First-principles data

WTaGe2Si2 (Cm) / r²SCAN / calculated density: 10.63 g/cm^3 / mean NN distance: 2.650 angstrom / lattice parameter a: 8.766 angstrom / b-axis lattice constant: 3.297 angstrom / cell length c: 6.605 angstrom / β angle of the conventional unit cell: 112.0 °
Pt2NiRu5 (No. 139) / r²SCAN / calculated density: 14.54 g/cm^3 / mean NN distance: 2.633 angstrom / lattice parameter a: 3.769 angstrom / cell length c: 15.34 angstrom / Pt-site bond length averaged over the 12 nearest neighbours: 2.728 angstrom
Sr2Ca4GeO8 (No. 139) / r²SCAN / calculated density: 3.981 g/cm^3 / mean NN distance: 2.205 angstrom / lattice parameter a: 6.794 angstrom / cell length c: 9.688 angstrom / average bond length from Ca to its 6 closest atoms: 2.433 angstrom / average bond length from Sr to its 6 closest atoms: 2.437 angstrom
CaHfN2 (No. 122) / r²SCAN / calculated density: 6.238 g/cm^3 / mean NN distance: 2.143 angstrom / lattice parameter a: 5.428 angstrom / cell length c: 8.911 angstrom / Ca-site bond length averaged over the 4 nearest neighbours: 2.406 angstrom
selenium dioxide (SeO2) (No. 40) / GGA-PBEsol / calculated density: 4.168 g/cm^3 / mean NN distance: 1.695 angstrom / lattice parameter a: 5.097 angstrom / b-axis lattice constant: 7.359 angstrom / cell length c: 4.714 angstrom / Se-site bond length averaged over the 3 nearest neighbours: 1.754 angstrom; vs measured: SeO2 (selenolite, P42/mbc): density 4.16 g/cm³ (calculated from X-ray cell)
Rh2CuV (No. 225) / r²SCAN / calculated density: 10.26 g/cm^3 / mean NN distance: 2.563 angstrom / lattice parameter a: 5.918 angstrom / V-site bond length averaged over the 8 nearest neighbours: 2.563 angstrom
ZrAl2B6 (No. 166) / r²SCAN / calculated density: 4.172 g/cm^3 / mean NN distance: 1.985 angstrom / lattice parameter a: 5.241 angstrom / cell length c: 10.54 angstrom / average bond length from Zr to its 12 closest atoms: 2.480 angstrom / average bond length from Al to its 12 closest atoms: 2.477 angstrom
VFeCoZn (No. 216) / GGA-PBEsol / calculated density: 8.611 g/cm^3 / mean NN distance: 2.437 angstrom / lattice parameter a: 5.628 angstrom / Zn-site bond length averaged over the 8 nearest neighbours: 2.437 angstrom